Calculated properties

Within rev-vdW-DF2, CH3CH2I adsorbed on Ru(0001) precovered with 5.9 CH3 per nm² (1.02 nm² cell) (remark: this method missed its lab check on clean surfaces) is found to have an E_ad (negative = bound) of -0.83 eV and a change in adsorption energy relative to the clean surface (positive = weaker binding) of 0.60 eV.
Within RPBE//rev-vdW-DF2, Al(CH3)Cl2 on the Al-terminated (100) surface of RuAl (remark: the same calculation in rev-vdW-DF2 missed its lab check) is found to have an E_ad (negative = bound) of -1.35 eV and a formation energy relative to Al(s), CH4(g), HCl(g) and H2(g) of -2.77 eV.
Within rev-vdW-DF2, AlH2(dmap) adsorbed on Cu(111) (dmap: 1-dimethylamino-2-propoxide) (remark: this method missed its lab check; some starts fell apart, so it may be short-lived) is found to have an E_ad (negative = bound) of -1.64 eV and an E_f [Al(s)/CH4(g)/H2O(g)/NH3(g)/H2(g) references] of 2.09 eV.
Within HSE06-D3//r2SCAN+rVV10, WO2Cl2 adsorbed on hydroxylated α-Al2O3(0001), with 15.3 bridging OH per nm² (coverage 0.73 per nm², intact) (remark: not checked against measurements; a bond of the surface opens) is found to have an energy of adsorption, negative when adsorption is favorable of -1.41 eV.
Within ωB97M-V//r2SCAN+rVV10, HF on a Si(100)-(2×1) slab whose dimer atoms each carry one Cl (coverage 0.85 per nm², intact) (remark: not checked against measurements) is found to have an energy of adsorption, negative when adsorption is favorable of -0.30 eV.
SiMe3(NEt2) adsorbed on α-cristobalite SiO2(101) with 2.4 OSiMe3 and 2.4 OH per nm² (coverage 0.61 per nm², intact) was studied in r2SCAN+rVV10 (remark: not checked against measurements; one of several forms of this termination), where its energy of adsorption, negative when adsorption is favorable equals -0.56 eV.
Al(C2H5)2F* on Al/Ni-terminated NiAl(110) was studied in RPBE//rev-vdW-DF2 (remark: the same calculation in rev-vdW-DF2 missed its lab check), where its E_ad (negative = bound) equals -0.42 eV and its formation energy relative to Al(s), CH4(g), HF(g) and H2(g) equals 1.52 eV.
Within RPBE-D3//r2SCAN+rVV10, HCOOH on clean Ge(100)-p(2×2) with buckled dimers (coverage 0.78 per nm², intact) (remark: the same calculation in r2SCAN+rVV10 missed its lab check) is found to have an energy of adsorption, negative when adsorption is favorable of -0.48 eV.
Within vdW-DF2, H2O adsorbate on the clean (111) surface of iridium (coverage 0.98 per nm², intact) (remark: the same calculation in r2SCAN+rVV10 missed its lab check) is found to have an energy of adsorption, negative when adsorption is favorable of -0.33 eV.
aniline adsorbed on a free sheet of graphene (coverage 0.77 per nm², intact) was studied in r2SCAN+rVV10, where its energy of adsorption, negative when adsorption is favorable equals -0.55 eV.
Within rev-vdW-DF2//r2SCAN+rVV10, MoO2Cl2 on chlorinated monoclinic HfO2(-111) with 2.3 terminal and 6.9 bridging Cl per nm² (coverage 0.76 per nm², intact) (remark: not checked against measurements) is found to have an energy of adsorption, negative when adsorption is favorable of -0.38 eV.
SiH4 adsorbed on Si/Ti-terminated Ti5Si3(0001) was studied in rev-vdW-DF2 (remark: this method missed its lab check; the program warned about an electronic state), where its E_ad (negative = bound) equals -2.40 eV.
AsH3 adsorbate on a substrate-free MoS2 monolayer (coverage 0.72 per nm², intact) was studied in HSE06-D3//r2SCAN+rVV10 (remark: not checked against measurements), where its energy of adsorption, negative when adsorption is favorable equals -0.33 eV.
Within ωB97M-V//r2SCAN+rVV10, clean GaN(10-10) with adsorbed C2H6 (coverage 1.01 per nm², intact) (remark: not checked against measurements) is found to have an energy of adsorption, negative when adsorption is favorable of -0.44 eV.
Within RPBE//rev-vdW-DF2, MoOBr2 adsorbed on Si-terminated hexagonal MoSi2(10-11) (remark: the same calculation in rev-vdW-DF2 missed its lab check) is found to have an E_ad (negative = bound) of -2.75 eV and a formation energy relative to Mo(s), HBr(g), H2O(g) and H2(g) of -2.34 eV.
the CO adsorption complex on Si0.5Ge0.5(100)-(2x1) at an hydrogen coverage of one atom per dimer atom (coverage 0.82 per nm², intact) was studied in RPA@PBEsol//r2SCAN+rVV10 (remark: not checked against measurements; one random arrangement of the alloy; at best metastable, as a reacted form is lower in r2SCAN+rVV10), where its energy of adsorption, negative when adsorption is favorable equals -0.07 eV.
Within rev-vdW-DF2//r2SCAN+rVV10, H2O2 on fluorinated rutile TiO2(110) (5.2 terminal F and 5.2 bridging F per nm²) (coverage 0.87 per nm², intact) (remark: not checked against measurements; depends on the slab's thickness; the surface is metastable, as it has a lower form) is found to have an energy of adsorption, negative when adsorption is favorable of -0.36 eV.
XeF2 on fluorinated m-ZrO2(-111), surface F density 18.0 × 10¹⁴ cm⁻² (coverage 0.75 per nm², intact) was studied in rev-vdW-DF2//r2SCAN+rVV10 (remark: not checked against measurements; the surface is metastable, as it has a lower form; a bond of the surface opens), where its energy of adsorption, negative when adsorption is favorable equals -0.74 eV.
MoOCl4 adsorbed on Mo(110) precovered with 10.7 NH per nm² (1.12 nm² cell) was studied in optB88-vdW//rev-vdW-DF2 (remark: the same calculation in rev-vdW-DF2 missed its lab check on clean surfaces; the layer rearranges into a higher form than its reference, and a lower one may exist), where its E_ad (negative = bound) equals -3.45 eV.
CH3NH2 on Si-terminated RhSi(011) (MnP prototype, axes b < a < c) was studied in rev-vdW-DF2 (remark: this method missed its lab check), where its E_ad (negative = bound) equals -1.45 eV and its formation energy relative to CH4(g), NH3(g) and H2(g) equals -0.41 eV.
CH3CH2CH3 adsorbed on Al-terminated θ-CuAl2(001) was studied in RPBE//rev-vdW-DF2 (remark: the same calculation in rev-vdW-DF2 missed its lab check), where its E_ad (negative = bound) equals 0.12 eV and its formation energy ΔE_f with respect to gaseous CH4 and H2 equals 1.72 eV.
trimethyl(pyrrolidino)silane adsorbed on β-Si3N4(0001) with 6.0 F and 6.0 NH per nm² (coverage 0.67 per nm², intact) was studied in ωB97M-V//r2SCAN+rVV10 (remark: not checked against measurements), where its energy of adsorption, negative when adsorption is favorable equals -0.63 eV.
SiBr4 on the Si-terminated (110) surface of Mo3Si was studied in RPBE//rev-vdW-DF2 (remark: the same calculation in rev-vdW-DF2 missed its lab check), where its E_ad (negative = bound) equals 0.42 eV and its formation energy relative to HBr(g), SiH4(g) and H2(g) equals -2.22 eV.
Within RPBE//rev-vdW-DF2, CH3CHCH2 on Rh(111) (remark: the same calculation in rev-vdW-DF2 missed its lab check) is found to have an E_ad (negative = bound) of -0.29 eV and a formation energy ΔE_f with respect to gaseous CH4 and H2 of 2.75 eV.